DFT results

With DFT (r2SCAN), we obtain for TmOF in P21/c a volumetric mass density of 8.49 g cm⁻³ and an energy above the convex hull of competing phases of -24 meV/atom. In experiments on TmOF (phase not stated), the density is 8.93 g/cm³.
With DFT (r2SCAN), we obtain for BaIn2Ge2 in P-3m1 a volumetric mass density of 5.97 g cm⁻³, an energy above the convex hull of competing phases of 0 meV/atom, an energy of cohesion of 3.36 eV atom⁻¹ and an electronic density of states at the Fermi level N(EF) of 0.07 per eV per atom.
With DFT (PBEsol), we obtain for Sc5S7 in C2/m a volumetric mass density of 3.34 g cm⁻³, an energy above the convex hull of competing phases of 37 meV/atom and an electronic density of states at the Fermi level N(EF) of 0.22 per eV per atom.
With DFT (r2SCAN), we obtain for Y2MgAg3 in P-3m1 a volumetric mass density of 6.57 g cm⁻³, an energy above the convex hull of competing phases of 14 meV/atom, an energy of cohesion of 3.39 eV atom⁻¹ and an electronic density of states at the Fermi level N(EF) of 0.61 per eV per atom.
With r²SCAN+U, we obtain for Ba2CrO4 in P21/c a volumetric mass density of 5.44 g cm⁻³ and an energy above the convex hull of competing phases of -24 meV/atom.
Calculations on Y2O2(CN2) in P-3m1 with DFT (r2SCAN) yield a volumetric mass density of 4.26 g cm⁻³, an energy above the convex hull of competing phases of -65 meV/atom and an energy of cohesion of 6.84 eV atom⁻¹.
With r²SCAN+U, we obtain for Mn13Fe11O32 in P-1 a volumetric mass density of 4.90 g cm⁻³ and an energy above the convex hull of competing phases of 12 meV/atom.
With DFT (r2SCAN), we obtain for Ni5InAl4 in P4/mmm a volumetric mass density of 6.91 g cm⁻³, an energy above the convex hull of competing phases of 28 meV/atom, an energy of cohesion of 4.56 eV atom⁻¹ and an electronic density of states at the Fermi level N(EF) of 0.42 per eV per atom.